α-quartz GeO2, aluminum-yttrium pair (Al_Ge–Y_Ge), q = 0
functional: r2SCAN meta-GGA
Bader charge of one O atom 0.9 Å from the defect center: -0.65 e
Bader charge of one O atom 1.2 Å from the defect center: -0.81 e
Bader charge of one O atom 2.2 Å from the defect center: -1.28 e
Bader charge of one Ge atom 2.7 Å from the defect center: 2.49 e
Bader charge of one O atom 2.8 Å from the defect center: -1.31 e
Bader charge of one O atom 3.0 Å from the defect center: -1.27 e

reaction Al(EtCp)Cl* → AlCl* + (EtCp)* on Al/Co-terminated CoAl(110)
functional: harmonic transition-state theory on optB88-vdW//rev-vdW-DF2
remark: the same calculation in rev-vdW-DF2 missed its lab check on barriers; an adsorbate's ring lies on the surface, and has nearly left its metal
log10(kf/s⁻¹) at 200 °C: 8.2
log10(kf/s⁻¹) at 300 °C: 9.1
log10(kf/s⁻¹) at 400 °C: 9.7

a Ge dangling bond (backed by three Ge) with N in place of the Ge near the interface of GeO2 on Ge(001), 1.4 Å into the Ge from interface 2
functional: HSE06 hybrid DFT
remark: one site in one model
total spin magnetisation in charge state -2: 0.00 μ_B
minimum bond length at the N atom (N–Ge bond), charge state -2: 1.797 Å
intrinsic atomic orbital (IAO) partial charge of N in charge state -2: -0.90 e

Ti_2 cluster supported on a WS2 monolayer, most stable structure located, not reacted with the substrate
functional: HSE06+D3(BJ)//r²SCAN+rVV10
remark: the same calculation in r2SCAN+rVV10 missed its lab check; the intact adatom is only metastable; rests on an intact structure that is metastable against reacting with the surface
energy per atom to break the cluster up completely into isolated adatoms on the surface: 0.54 eV
energy cost of splitting off one atom as an isolated adatom: 1.07 eV

a single Ti adatom at a B step (with a triangular microfacet) of Pd(111)
functional: transition-state theory on r²SCAN+rVV10 with PBEsol's prefactor
remark: this method missed its lab check on barriers; the adatom is metastable, as it's lower once it enters or rearranges the surface; the slab's magnetism may be an artefact
hopping rate per path along the step edge, at its foot, at 25 °C: 1.8e+07 s⁻¹
hopping rate per path along the step edge, at its foot, at 100 °C: 1.9e+08 s⁻¹
hopping rate per path along the step edge, at its foot, at 250 °C: 2.7e+09 s⁻¹
hopping rate per path along the step edge, at its foot, at 400 °C: 1.2e+10 s⁻¹

m-HfO2, tin-hydrogen pair (Sn_Hf–H_i), total magnetization (μB): 1 for q = 0, 0 for q = -1, metastable minimum for q = -1
functional: DD-r²SCAN
remark: one charge is never the lowest (negative U); the host also self-traps holes; such values missed their lab check
emission linewidth at 0 K for hole capture by the -1 charge state: 0.60 eV

interstitial oxygen near the SiO2-on-Si0.75Ge0.25(110) interface, Si0.75Ge0.25 strained to Si, distance to interface 1 = 3.3 Å, in a-SiO2, CN(Si) = 2 at q = 0, CN(Si) = 2 at q = -2
functional: HISS
remark: one site in one model; its rebonding leaves an atom further out short of a bond; not converged with the cell's size; the same calculation in HSE06 missed its lab check
spacing of the (q/q−1) and (q+1/q) charge transition levels, U_eff = ε(q/q−1) − ε(q+1/q), at q = -1: 0.75 eV

amorphous In-Ga-Zn oxide (In:Ga:Zn = 5:1:6), In atom (with a share of the trapped electrons; neighbours O at 2.14, 2.19, 2.23 and 2.35 Å; nearest metal Zn at 2.53 Å; 2.51 Å from the defect) at interstitial H (charge -1; as a hydroxyl; nearest metals Zn at 2.3 Å, Zn at 2.4 Å, Zn at 2.5 Å, In at 2.5 Å and Zn at 2.8 Å)
functional: r2SCAN meta-GGA
remark: such values missed their lab check, which had only other elements; a learned potential made the glass; it may ionize in a larger cell; metals trap two of the electrons, and in HSE06 such forms are almost never as stable as charge +1
C_Q(¹¹⁵In): -370 MHz
asymmetry parameter η of the electric field gradient tensor: 0.72

substitutionally Mo-doped MgZnO2 (Pmc21, 6.25% of Zn sites, 1.3×10²¹ cm⁻³), ordered alloy, periodic array of neutral dopants, at the undoped r2SCAN lattice, site symmetry 1, no spin-orbit coupling
functional: TASK on r²SCAN geometries
remark: not checked against measurements; another form is close in energy, and other methods may prefer it
shift of the valence band maximum on doping, referenced to the host atomic cores: -0.052 eV
remaining spectral weight at the top of the valence band: 90 %
Mo contribution to the valence band maximum: 0.2 %
minority-minus-majority spin splitting of the valence band maximum (VBM): 0.014 eV

clean GaSb(110), neutral O atom on Sb's site, 1.58 nm² cell
functional: rev-vdW-DF2//r²SCAN+rVV10
remark: r2SCAN+rVV10 missed its lab check; includes a rearrangement of the surface; the dopant has lost some of that site's bonds
E_seg (layer 6 → top layer), negative if favorable: -1.10 eV
segregation energy from the sixth atomic layer to the second atomic layer, negative if favourable: -0.57 eV
ΔE_seg from layer 6 to layer 3, negative when the atom prefers layer 3: 0.04 eV
ΔE_seg (L6 → L4), <0 favourable: -0.10 eV

indium gallium oxide (amorphous, 1 In per 5 Ga), O atom (neighbours Ga at 1.80 Å (which has 4 O), Ga at 1.95 Å (5 O), Ga at 2.12 Å (4 O); 2.65 Å from the defect) at an O vacancy holding one H (charge 0; as H on metal; the missing O was bonded to 1 In and 2 Ga; nearest metals Ga at 1.8 Å, Ga at 2.2 Å, In at 2.2 Å, Ga at 2.9 Å and Ga at 3.3 Å)
functional: r2SCAN meta-GGA
remark: not checked against measurements; a learned potential made the glass; it may ionize in a larger cell; this form is never the stable one in HSE06
isotropic hyperfine interaction constant of the ¹⁷O nucleus: -33.1 MHz
principal ¹⁷O hyperfine coupling constant of smallest magnitude: -25.6 MHz
intermediate-magnitude principal value of the ¹⁷O hyperfine tensor: -25.7 MHz
largest-magnitude ¹⁷O A-tensor principal component: -48.0 MHz

gaseous MoCp2H, name: bis(cyclopentadienyl)hydridomolybdenum
functional: G0W0@ωB97X-D3(BJ)//ωB97X-D3(BJ)
remark: not checked against measurements
vertical ionization energy from occupied level 1 (counted from the HOMO, degenerate levels as one): 6.0 eV
vertical ionization energy from occupied level 2 (counted from the HOMO, degenerate levels as one): 6.4 eV
vertical ionization energy from occupied level 3 (counted from the HOMO, degenerate levels as one): 6.8 eV
vertical ionization energy from occupied level 4 (counted from the HOMO, degenerate levels as one): 8.8 eV
vertical ionization energy from occupied level 5 (counted from the HOMO, degenerate levels as one): 8.9 eV
vertical ionization energy from occupied level 6 (counted from the HOMO, degenerate levels as one): 9.6 eV

an extra V atom in amorphous Ru80P20, relaxed from the largest voids, mean over sites
functional: PBEsol on r²SCAN geometries
remark: not checked against measurements; a learned potential made the glass
heat of solution relative to bulk V: -0.46 eV
saddle-point energy of the lowest-barrier hop relative to bulk V: 0.69 eV

reaction Ru(Me-amd)2(CO)2* → Ru(Me-amd)(CO)2* + Me-amd* on Ru(0001) precovered with 3.8 NH per nm², 1.59 nm² cell, Me-amd: N,N'-dimethylacetamidinate
functional: RPBE//rev-vdW-DF2
remark: the barrier may be far too high, as the path may not begin at the reactant's lowest pose; DFT didn't follow the whole path
ETS − E(gas-phase reactant): 0.64 eV

volume diffusion of oxygen in iridium
functional: r²SCAN+rVV10
remark: the same calculation in r2SCAN missed its lab check
interstitial O migration barrier: 2.59 eV

adsorbate-free β-phase Ga2O3(010), ordered monolayer of the phosphonic acid C4H11O3P (R-PO(OH)2 → RPO3H* + H*, R = butyl, H* on a surface anion), 2.91 molecules per square nanometre, with 2 in the computational cell
functional: rev-vdW-DF2
remark: this kind of calculation missed its lab check; such changes were mostly too negative; protons moved, so the layer isn't quite the equation's product; includes a rearrangement of the surface
surface-dipole contribution to the work function change on coating (vacuum-level step, no band bending): -0.94 eV

indium zinc oxide (amorphous, 2 In per 1 Zn), In atom (bonded to 6 O; 3.80 Å from the defect) at interstitial H (charge -1; as H on metal; nearest metals In at 1.8 Å, In at 1.9 Å, Zn at 2.6 Å, In at 3.2 Å and Zn at 3.5 Å)
functional: r2SCAN meta-GGA
remark: not checked against measurements; a learned potential made the glass; usually not the lowest form at this charge; without the cell's charged background, about 0.2 eV higher per unit of positive charge; with the core hole its sign may differ
initial-state In 1s binding energy relative to the average for indium in the defect-free film: -0.05 eV
defect-induced initial-state shift in the In 1s binding energy of the same atom: 0.12 eV

vitreous Si4O5N2, reaction Si-N + HBr → Si-Br + H-N of one molecule with one Si-N bond, one typical site, r(Si–N) = 1.73 Å, CN of attacked Si = 3 O + 1 N, CN of leaving N = 3 Si, θ(Si–N–Si) = 111°, 117° from the reacting bond
functional: transition-state theory on r²SCAN+rVV10
remark: not checked against measurements; a learned potential made the glass; may be several orders of magnitude too high; the highest of 2 saddles; the attacked bond doesn't fully break; no tunnelling or back reaction
lg k at 25 °C (rate constant k in s⁻¹, reactant molecule already beside the bond): -27.7
log10 per-bond rate (s⁻¹, equilibrated with 1 bar of gas, 25 °C): -28.4

substitutional N at the O site in a-InGaZnO with In:Ga:Zn = 5:1:3, O site, originally CN = 3 with r(O–Zn) = 1.91, 1.99 Å and r(O–In) = 2.25 Å
functional: HISS
remark: a learned potential made the glass; not checked against measurements, and a related check on crystals missed; a single hole may be bound too weakly; one site in one model
effective correlation energy U_eff: -0.73 eV

non-crystalline In–Ga–Zn oxide with [In]:[Ga]:[Zn] = 2:3:1, O atom (bonded to 2 Ga and 1 Zn; to 1 In, 1 Ga and 1 Zn without the defect; 3.40 Å from the defect) at an O vacancy with one H 3.9 Å away (charge -1; as H on metal; the missing O was bonded to 1 In, 2 Ga and 1 Zn; the metals nearest to the vacant site are Zn at 1.5 Å, Ga at 1.8 Å, Ga at 2.1 Å, Zn at 2.6 Å and In at 3.6 Å)
functional: r2SCAN meta-GGA
remark: not checked against measurements; a learned potential made the glass; metals trap two of the electrons, and in HSE06 such forms are almost never as stable as charge +1; without the cell's charged background, about 0.2 eV higher per unit of positive charge; with the core hole its sign may differ
initial-state O 1s binding energy relative to the average for oxygen in the defect-free film: -0.56 eV
defect-induced initial-state shift in the O 1s binding energy of the same atom: -0.09 eV

intermediate in the aqueous cleavage of the Si-F bond of Si(OH)3-F by OH⁻, no further explicit waters, etchant at 1 mol/L, associative path; at this point: adduct
functional: B3LYP-D4/C-PCM
length of the Si–F bond to the leaving group: 1.791 Å

the aqueous cleavage of the Ge-O bond of GeH2(SiH3)-OH (a cluster model of SiGe) by F⁻, 3 further explicit waters, etchant at 1 mol/L, associative path
functional: LC-ωPBE-D3(BJ)/SMD//B3LYP-D4
remark: this method missed its lab check; no saddle was found, so a constrained structure stands in for it
ΔG_TS1 relative to the sum of the isolated reactants (Ge–F bond making, T = 25 °C): 68.1 kJ mol⁻¹
Gibbs free energy of TS2 (Ge–O bond cleavage with H transfer) relative to the separated reactants at 25 °C: 89.5 kJ mol⁻¹

unmodified niobium (110), ordered monolayer of the amine C4H11N (R-NH2 → RNH2*, R = butyl), 5.21 molecules per square nanometre, with 2 in the computational cell
functional: r²SCAN+rVV10 on rev-vdW-DF2 geometries
remark: not checked against measurements
ΔE_rxn per molecule (vs uncoated surface + gas, negative if favourable): -1.14 eV
work function Φ of the uncoated substrate: 4.68 eV

ordered GeSe0.25S0.75 (P-1), tin replacing selenium (Sn_Se), ordered phase of the alloy
functional: DD-RSH-CAM
remark: this charge state isn't settled
nearest-neighbor Sn-Ge distance (charge state +4): 2.74 Å
off-center distance of the Sn dopant, charge state +4: 1.78 Å
nearest-neighbor Sn-Ge distance (charge state 0): 2.69 Å
off-center distance of the Sn dopant, charge state 0: 0.20 Å
nearest-neighbor Sn-Ge distance (charge state -2): 2.66 Å
off-center distance of the Sn dopant, charge state -2: 0.10 Å

β-Si3N4(0001) (NH2: 6.0 nm⁻², NH: 6.0 nm⁻²), band of the rock of NH2 bonded to N (mixed with the bend of NH bonded to Mo and N; wag of NH2 bonded to two Si; one mode per cell) at the reacting site after the step N-MoF5* + N2H4 → N-MoF4(NHNH2)* + HF (earlier: MoF6 binds at N-H and loses F as HF; one surface proton had also moved), cell covering 1.5 square nanometres
functional: rev-vdW-DF2
remark: not checked against measurements; the product may have lower forms
IR intensity per cell with the field normal to the surface: 15 km/mol

a Si dangling bond (backed by three O) near the interface of SiO2 on Si0.5Ge0.5(001) strained to Si, 3.6 Å into the amorphous SiO2 from interface 2, total charge 0, reaction: Si-Cl + H2O → Si-OH + HCl
functional: HSE06 hybrid DFT
remark: one path at one site in one model; the reactants have a lower arrangement; not checked against measurements
forward activation energy: 1.10 eV
reaction energy ΔEr (EFS − EIS): -0.24 eV

polar orthorhombic Hf0.25Zr0.75O2 (space group 29) with cation-site Gd at 6.25% and compensating O vacancies on 1.56% of the O sublattice, fully relaxed, one Zr23Hf7Gd2O63 SQS, uniform switching through the tetragonal P4_2/nmc structure
functional: r²SCAN+rVV10
remark: 4f levels left out
volume per cation site at the transition state: 34.16 Å³
calculated band-gap energy (at the transition state): 4.1 eV

single Ni-for-Sc substitution in the terminating Sc plane of ScSi(010), axis convention c < a < b
functional: BEEF-vdW on rescaled rev-vdW-DF2 geometries
remark: the same calculation in rev-vdW-DF2 missed its lab check on pure metals
Ni-for-Sc replacement energy (reference states: ferromagnetic solid for Ni, elemental solid for Sc): 1.32 eV
E_seg (vs. equivalent site 4.8 Å deep, negative when this site is preferred): -0.87 eV

homogeneous gas-phase protolytic reaction between MoO2(NH2)Br and NH3 producing MoO2(NH2)2 and HBr
functional: CCSD(T)//ωB97X-D3(BJ)
remark: the same calculation in ωB97M-V missed its lab check on activation energies; the saddle lies below the separated products; its basis overbinds saddles with such heavy atoms, so the barrier is probably too low
enthalpic barrier at 298 K from infinitely separated reactants along the singlet reaction path: 58.5 kJ mol⁻¹

bare tetragonal SrTiO3(001), TiO2-ended, ordered monolayer of the alcohol C10H5F17O (R-OH → RO* + H*, R = 1H,1H,2H,2H-perfluorodecyl, H* on a surface anion), 2.2 molecules per nm², 2 per cell
functional: r²SCAN+rVV10 on rev-vdW-DF2 geometries
remark: this kind of calculation missed its lab check; such changes were mostly too negative
surface-dipole contribution to the work function change on coating (vacuum-level step, no band bending): 0.16 eV

AlN(0001) surface precovered with 3/4 ML OH and 1/4 ML H2O atop Al, with 6.0 HF per nm² then adsorbed, simulation cell with a 1.00 nm² cross-section parallel to the surface
functional: r²SCAN+rVV10
remark: a rebuilt layer, which a real surface needn't reach; the polar slab has an unscreened field; the starting surface has a lower form
mean QTAIM (Bader) atomic charge in the starting surface, surface Al subsequently bonded to 1 added F: 2.52 e
Q_Bader (mean, after modification) of surface Al bonded to 1 added F: 2.53 e
average initial length of the Al–N back bonds left unbroken by the modification, for surface Al atoms that bond to 1 added F: 1.900 Å
average backbond length to N after the modification for surface Al bound to 1 of the added F (intact backbonds only): 1.883 Å

aqueous cleavage of the Si-C bond of SiH-CH2 at a corner of the cage Si4(CH2)6, whose other corners bear H (a cluster model of SiC) by water, model with 3 extra explicit waters, reacting associatively in pure water
functional: PBE0-D3(BJ)/SMD//B3LYP-D4
remark: this method missed its lab check; the change with temperature is unreliable
common logarithm of the transition-state theory (TST) rate per bond per second in pure water at 80 °C: -20.3
common logarithm of the transition-state theory (TST) rate per bond per second in pure water at 160 °C: -15.5